Computed values

Crystal, Symmetry, System, Method, Defect formation enthalpy ΔHf [eV]
Ru2Cl3Br3, Amm2, "neutral ruthenium antisite on the chlorine site (site 1 of 2), 32-atom cell, from the pure elements", rev-vdW-DF2, 4.70
Al₂Cu, "P3̄m1, no. 164", "neutral copper monovacancy (V_Cu), 27-site supercell, μ_Al at the Al-rich limit", PET-OMat-S (machine-learned potential), 0.55
RuCuAl₄, "I422, no. 97", "neutral antisite ruthenium on the copper sublattice (Ru_Cu), 24 atoms per supercell, pure elements as reference", DFT (r2SCAN), -0.34
Mn, Fm-3m, "neutral Mn interstitial, 27-atom cell, from the pure elements", MEAM (force field), 2.68